* Ba3Co2O8 in R-3m: r2SCAN+U shifted to the HSE06 gap calculated E_onset − E_g 0.08 eV, optical absorption edge at 10 μm⁻¹ (direct transitions only) 2.84 eV, optical absorption coefficient for vertical transitions at a wavelength of 589 nm 0.00 per μm, ideal solar conversion efficiency of a 0.5 micron thick PV cell without phonon-assisted absorption 7.7 %
* TlNiSbS3 in P21/m: r2SCAN+rVV10 shifted to the HSE06 gap calculated E_onset − E_g 0.07 eV, optical absorption edge at 10 μm⁻¹ (direct transitions only) 0.87 eV, optical absorption coefficient for vertical transitions at a wavelength of 589 nm 23 per μm, ideal solar conversion efficiency of a 0.5 micron thick PV cell without phonon-assisted absorption 23.3 %
* Cu2SiS3 in Imm2: r2SCAN shifted to the HSE06 gap calculated E_onset − E_g 0.22 eV, optical absorption edge at 10 μm⁻¹ (direct transitions only) 2.29 eV, optical absorption coefficient for vertical transitions at a wavelength of 589 nm 6.2 per μm, ideal solar conversion efficiency of a 0.5 micron thick PV cell without phonon-assisted absorption 26.7 %
* Mg14ZnCrO16 in Pmmm: r2SCAN+U shifted to the HSE06 gap calculated E_onset − E_g 0.71 eV, optical absorption edge at 10 μm⁻¹ (direct transitions only) 2.94 eV, optical absorption coefficient for vertical transitions at a wavelength of 589 nm 0.00 per μm, ideal solar conversion efficiency of a 0.5 micron thick PV cell without phonon-assisted absorption 3.1 %
* SrCa2F7 in Cm: r2SCAN shifted to the HSE06 gap calculated E_onset − E_g 0.04 eV, optical absorption edge at 10 μm⁻¹ (direct transitions only) 2.98 eV, optical absorption coefficient for vertical transitions at a wavelength of 589 nm 0.00 per μm, ideal solar conversion efficiency of a 0.5 micron thick PV cell without phonon-assisted absorption 5.8 %
* Li3Y3HfS8 in R-3m: r2SCAN shifted to the HSE06 gap calculated E_onset − E_g 0.60 eV, optical absorption edge at 10 μm⁻¹ (direct transitions only) 3.74 eV, optical absorption coefficient for vertical transitions at a wavelength of 589 nm 0.00 per μm, ideal solar conversion efficiency of a 0.5 micron thick PV cell without phonon-assisted absorption 3.3 %
* CrTi2F9 in C2: r2SCAN+U shifted to the HSE06 gap calculated E_onset − E_g 0.60 eV, optical absorption edge at 10 μm⁻¹ (direct transitions only) 3.31 eV, optical absorption coefficient for vertical transitions at a wavelength of 589 nm 0.00 per μm, ideal solar conversion efficiency of a 0.5 micron thick PV cell without phonon-assisted absorption 1.3 %
* AuScS2 in R3m: r2SCAN shifted to the HSE06 gap calculated E_onset − E_g 0.91 eV, optical absorption edge at 10 μm⁻¹ (direct transitions only) 2.47 eV, optical absorption coefficient for vertical transitions at a wavelength of 589 nm 0.00 per μm, ideal solar conversion efficiency of a 0.5 micron thick PV cell without phonon-assisted absorption 7.9 %
* PbS in Pnma: r2SCAN shifted to the HSE06 gap+SOC calculated E_onset − E_g 0.18 eV, optical absorption edge at 10 μm⁻¹ (direct transitions only) 1.81 eV, optical absorption coefficient for vertical transitions at a wavelength of 589 nm 20 per μm, ideal solar conversion efficiency of a 0.5 micron thick PV cell without phonon-assisted absorption 28.4 %
* NaGaTe2 in I4/mcm: r2SCAN+rVV10 shifted to the HSE06 gap calculated E_onset − E_g 1.32 eV, optical absorption edge at 10 μm⁻¹ (direct transitions only) 2.46 eV, optical absorption coefficient for vertical transitions at a wavelength of 589 nm 0.26 per μm, ideal solar conversion efficiency of a 0.5 micron thick PV cell without phonon-assisted absorption 6.3 %
* ZrS3 in P21/m: r2SCAN+rVV10 shifted to the HSE06 gap calculated E_onset − E_g 0.37 eV, optical absorption edge at 10 μm⁻¹ (direct transitions only) 2.58 eV, optical absorption coefficient for vertical transitions at a wavelength of 589 nm 0.031 per μm, ideal solar conversion efficiency of a 0.5 micron thick PV cell without phonon-assisted absorption 13.6 %
* ZnGa2SiAs4 in I-42m: r2SCAN shifted to the HSE06 gap calculated E_onset − E_g 0.09 eV, optical absorption edge at 10 μm⁻¹ (direct transitions only) 2.69 eV, optical absorption coefficient for vertical transitions at a wavelength of 589 nm 2.9 per μm, ideal solar conversion efficiency of a 0.5 micron thick PV cell without phonon-assisted absorption 25.5 %
* monoclinic AgO: r2SCAN shifted to the HSE06 gap calculated E_onset − E_g 0.22 eV, optical absorption edge at 10 μm⁻¹ (direct transitions only) 1.10 eV, optical absorption coefficient for vertical transitions at a wavelength of 589 nm 40 per μm, ideal solar conversion efficiency of a 0.5 micron thick PV cell without phonon-assisted absorption 23.7 %
* Cs3TlCa2Br9 in P-3m1: r2SCAN+rVV10 shifted to the HSE06 gap calculated E_onset − E_g 0.17 eV, optical absorption edge at 10 μm⁻¹ (direct transitions only) 0.85 eV, optical absorption coefficient for vertical transitions at a wavelength of 589 nm 0.12 per μm, ideal solar conversion efficiency of a 0.5 micron thick PV cell without phonon-assisted absorption 4.7 %
* RbBaNpS4 in I4mm: r2SCAN+rVV10 shifted to the HSE06 gap calculated E_onset − E_g 0.04 eV, optical absorption edge at 10 μm⁻¹ (direct transitions only) 1.72 eV, optical absorption coefficient for vertical transitions at a wavelength of 589 nm 16 per μm, ideal solar conversion efficiency of a 0.5 micron thick PV cell without phonon-assisted absorption 30.4 %
* Li2In2Se3S in C2: r2SCAN+rVV10 shifted to the HSE06 gap calculated E_onset − E_g 0.09 eV, optical absorption edge at 10 μm⁻¹ (direct transitions only) 3.51 eV, optical absorption coefficient for vertical transitions at a wavelength of 589 nm 0.00 per μm, ideal solar conversion efficiency of a 0.5 micron thick PV cell without phonon-assisted absorption 7.3 %
* LiNiPdF6 in P42nm: r2SCAN+U shifted to the HSE06 gap calculated E_onset − E_g 0.06 eV, optical absorption edge at 10 μm⁻¹ (direct transitions only) 3.32 eV, optical absorption coefficient for vertical transitions at a wavelength of 589 nm 0.00 per μm, ideal solar conversion efficiency of a 0.5 micron thick PV cell without phonon-assisted absorption 4.4 %
* C14H20CoN8O8 in P-1: r2SCAN+rVV10 shifted to the HSE06 gap calculated E_onset − E_g 0.05 eV, optical absorption edge at 10 μm⁻¹ (direct transitions only) 4.51 eV, optical absorption coefficient for vertical transitions at a wavelength of 589 nm 0.00 per μm, ideal solar conversion efficiency of a 0.5 micron thick PV cell without phonon-assisted absorption 7.5 %
* Na2AgNiF6 in P21/c: r2SCAN+U shifted to the HSE06 gap calculated E_onset − E_g 0.24 eV, optical absorption edge at 10 μm⁻¹ (direct transitions only) 2.18 eV, optical absorption coefficient for vertical transitions at a wavelength of 589 nm 4.3 per μm, ideal solar conversion efficiency of a 0.5 micron thick PV cell without phonon-assisted absorption 18.6 %
* KPdPaS3 in Cmcm: r2SCAN shifted to the HSE06 gap calculated E_onset − E_g 0.32 eV, optical absorption edge at 10 μm⁻¹ (direct transitions only) 1.99 eV, optical absorption coefficient for vertical transitions at a wavelength of 589 nm 7.2 per μm, ideal solar conversion efficiency of a 0.5 micron thick PV cell without phonon-assisted absorption 20.5 %
* Ca2MnCr2O8·2H2O in P-1: r2SCAN+U shifted to the HSE06 gap calculated E_onset − E_g 0.04 eV, optical absorption edge at 10 μm⁻¹ (direct transitions only) 3.01 eV, optical absorption coefficient for vertical transitions at a wavelength of 589 nm 0.00 per μm, ideal solar conversion efficiency of a 0.5 micron thick PV cell without phonon-assisted absorption 10.5 %
* hexagonal Bi2Ge2Te5 in P-3m1: r2SCAN+rVV10 shifted to the HSE06 gap calculated E_onset − E_g 0.09 eV, optical absorption edge at 10 μm⁻¹ (direct transitions only) 1.34 eV, optical absorption coefficient for vertical transitions at a wavelength of 589 nm 130 per μm, ideal solar conversion efficiency of a 0.5 micron thick PV cell without phonon-assisted absorption 28.5 %
* AcAg2BS4 in I222: r2SCAN shifted to the HSE06 gap calculated E_onset − E_g 1.22 eV, optical absorption edge at 10 μm⁻¹ (direct transitions only) 3.31 eV, optical absorption coefficient for vertical transitions at a wavelength of 589 nm 0.095 per μm, ideal solar conversion efficiency of a 0.5 micron thick PV cell without phonon-assisted absorption 6.5 %
* TbTmGeCl2 in P3m1: r2SCAN+rVV10 shifted to the HSE06 gap (remark: 4f levels left out) calculated E_onset − E_g 0.55 eV, optical absorption edge at 10 μm⁻¹ (direct transitions only) 0.97 eV, optical absorption coefficient for vertical transitions at a wavelength of 589 nm 38 per μm, ideal solar conversion efficiency of a 0.5 micron thick PV cell without phonon-assisted absorption 5.9 %